Simulation summary

Formula  Space group  Case  Method  Result  measured
ordered Ga0.2Sc0.6Al0.2N  Cm  -  r²SCAN  energy of formation -1.6 eV/atom  -
ordered Ba0.5Sr0.5NbO3  P4/mmm  shear strain of +2.25% between the [110] and [001] directions  r²SCAN  mean distance to the nearest neighbour 2.196 Å; shortest distance from Nb to its first shell of neighbours 2.034 Å; longest distance from Nb to its first shell of neighbours 2.036 Å  -
24R-SiC  R3m  -  GFN1-xTB (tight binding)  hole mass (harmonic mean over directions) 0.881 m_e  SiC (6H, P63mc): hole mass = 1 m_e
ZrTa6C7 (zirconium tantalum carbide)  R-3m  -  r²SCAN  computed band gap 0.0 eV  -